Calculated properties

## Sr4NiO5 [P-3m1]
r²SCAN+U results
magnetic moment: 0.00 μB/atom

## MgSn(BO3)2 [R-3]
r2SCAN results
formation energy: -2.52 eV per atom

## Fe2GaVO6 [R3]
r²SCAN+U results
calculated direct band gap: 1.12 eV

## antiperovskite Mn3AgN [Pm-3m]
r2SCAN results
rigidity modulus: 89 GPa
Young's modulus E: 218 GPa

## AgAlS2 [P-4m2]
r2SCAN results
incompressibility: 71 GPa

## Fe6In7AlO21 [P63/m]
r²SCAN+U results
formation energy: -1.93 eV per atom

## BeB2O4 [R-3]
PBEsol results
mass density: 3.16 g/cm^3
E_compound − E_competing phases: -44 meV per atom

## LiMnAs [F-43m]
HSE06 results
calculated VBM–CBM gap: 1.67 eV

## Ba2Ag4O3 [Cmmm]
r2SCAN results
average volume per atom: 19.9 Å3/atom

## NaLaRu3OsAs4 [P2]
r2SCAN results
incompressibility: 77 GPa

## W2Fe3Si [P63/mmc]
r2SCAN results
formation energy: -0.15 eV per atom

## WSb2F [C2/m]
r²SCAN+rVV10 results
average volume per atom: 22.6 Å3/atom

## Zn2TiTe4 [Pnnm]
r²SCAN+rVV10 results
formation energy: -0.61 eV per atom

## (H3O)Fe(AsF6)2F [Pnma]
the RPA on the spins' coupling (on r²SCAN+U's orbitals) results
E_AFM − EFM (RPA): -15 meV per magnetic atom
J_RPA for the M–X–M superexchange path: -7.3 meV

## YCr2As3 [I4/mmm]
r²SCAN+rVV10 results
mass density: 4.76 g/cm^3
E_compound − E_competing phases: 441 meV per atom
energy of cohesion: 3.95 eV per atom
electronic density of states at the Fermi level N(EF): 0.21 per eV per atom

## Hg3P2 [R-3m]
HSE06 results
calculated direct band gap: 2.15 eV
calculated E_gap with SO coupling: 1.57 eV

## Mg7FeV6O14 [P-1]
r²SCAN+U results
average volume per atom: 9.7 Å3/atom

## ZrSnGe2 [P63/mmc]
r2SCAN results
mass density: 6.19 g/cm^3
E_compound − E_competing phases: 301 meV per atom
energy of cohesion: 4.35 eV per atom
electronic density of states at the Fermi level N(EF): 0.13 per eV per atom

## delafossite CuScO2 [R-3m]
the RPA on formation and cohesion (on r²SCAN's orbitals) results
E_f (RPA): -2.63 eV per atom
RPA cohesive energy: 5.66 eV per atom

## rutile (TiO2)
r²SCAN+U results
calculated direct band gap: 2.38 eV
expt.: smallest direct gap = 3.2 eV (rutile)

## SiB2O5 [P21]
r²SCAN+rVV10 results
average volume per atom: 11.4 Å3/atom

## BaMn2SbP [I4mm]
r2SCAN results
formation energy: -0.87 eV per atom

## CaHf2O5 [P21/c], (010) surface
r2SCAN results
IP: 6.83 eV

## Ti2W13Mn [R-3m], double counting: fixed, bands: pbesol, kelvin: 600
PBEsol+DMFT at 600 K with a fixed double counting, paramagnetic results
paramagnetic DMFT band gap: 0.0 eV
m*/m_DFT from DMFT: 1.09
coefficient of the T-linear electronic heat capacity per formula unit in DMFT: 18.1 mJ/(mol K²)
largest dynamically screened local magnetic moment along a single axis in the paramagnetic phase (DMFT): 0.36 μ_B
largest equal-time local moment along one axis in DMFT: 2.07 μ_B